Simulation summary

Q: What does r²SCAN give for PbLi₈O₆ (#148)?
A: The highest polar LO phonon frequency is 730 1/cm.

Task: estimate the r²SCAN result for BaSi2O5 (Pnma).
Answer: highest polar LO phonon frequency 1175 1/cm

Q: What does r2SCAN+U and HSE06 give for VSF₃ (#14)?
A: The highest polar LO phonon frequency is 687 1/cm.

Task: estimate the r2SCAN and r2SCAN+rVV10 result for AuCdRbS₂ (#54).
Answer: highest polar LO phonon frequency 349 1/cm

Q: What does r2SCAN+U and HSE06 give for Rh₂CoO₄ (#227)?
A: The highest polar LO phonon frequency is 646 1/cm.

Q: What does r2SCAN+U and HSE06 give for InFeTeO₆ (#102)?
A: The highest polar LO phonon frequency is 765 1/cm.

Task: estimate the r2SCAN and r2SCAN+rVV10 result for AuSbTe (#15).
Answer: highest polar LO phonon frequency 167 1/cm

Q: What does r2SCAN+U and HSE06 give for MoGa₂InO₆ (#15)?
A: The highest polar LO phonon frequency is 757 1/cm.

Task: estimate the r²SCAN result for RhLaS₃ (#62).
Answer: highest polar LO phonon frequency 346 1/cm

Q: What does r²SCAN give for CaMg14ZnO16 (P4/mmm)?
A: The highest polar LO phonon frequency is 730 1/cm.

Q: What does r²SCAN give for BaSrMgWO6 (F-43m)?
A: The highest polar LO phonon frequency is 740 1/cm.

Q: What does r²SCAN give for tetragonal MoMgSr₂O₆?
A: The highest polar LO phonon frequency is 768 1/cm.